Calculated properties

* splitting of surface-bound CH<sub>3</sub>CH<sub>2</sub>OH into surface-bound CH<sub>2</sub>CH<sub>2</sub>OH and one H adatom on Mo(110) with C6H5C2H5 preadsorbed at an areal density of 1.7 nm⁻², 1.75 nm² cell, PhEt: ethylbenzene: r2SCAN+rVV10//rev-vdW-DF2 (remark: the same calculation in rev-vdW-DF2 missed its lab check on clean surfaces' barriers; the search may have missed a lower arrangement of the layer; any barrier to entering the layer is left out) apparent activation energy relative to the gas-phase reactant -0.12 eV